DFT results

crystal & symmetry & case & functional & result \\
\hline
Ga1 Pd6 Zr1 & P4/mmm, tetragonal & neutral Pd vacancy (next to 8 Pd and 4 Zr), simulation box of 32 atoms & rev-vdW-DF2 & density of states within about 0.4 eV of the Fermi level 0.459 states/eV per atom \\
Co1 Rh2 W1 & Amm2, orthorhombic & Cu substituting for Co, substitution level 1/8 & HSE06 & density of states within about 0.4 eV of the Fermi level 0.390 states/eV per atom; spin polarisation near the Fermi level 8.75 %; net spin moment of the cell 11.33 μB; largest spin moment on one atom 2.204 μB \\